Computed values

hydrogen-passivated Si0.5Ge0.5(100)-2×1 surface with a single H bonded to every dimer atom, etch step (*Ge)(*Si)(*SiH)Ge(OH) + H2O(g) → (*Ge)(*SiH)Ge(OH)2 + *SiH (H2O breaking the Ge-Si back bond), at the Ge that starts bonded to O at 1.81, Si at 2.40, Si at 2.48 and Ge at 2.45 Å, whose 2.40 Å bond breaks, 1.22 nm² cell; r²SCAN+rVV10 (remark: one random arrangement of the alloy); equilibrium length of the product's new Ge-O bond: 1.80 Å; equilibrium length of the product's new Si-H bond: 1.48 Å